Computed values

DFT (LDA) run on orthorhombic MoTi3N2 [Imm2, No. 44], uniaxial strain ε = +0.75% along [010] finished: volume per atom = 12.0 Å3/atom
DFT-r2SCAN run on CrZrN2 [P4/mmm] finished: net magnetic moment μ = 0.77 μ_B/atom
vdW-DF-cx run on AuInSn2 [P-3m1] finished: formation energy = -0.04 eV per atom
r²SCAN+D3(BJ) run on Al8Te4Se3S [P3m1], -3.6% biaxial strain in the (0001) plane (remark: doubtful) finished: electron effective mass = 0.61 m0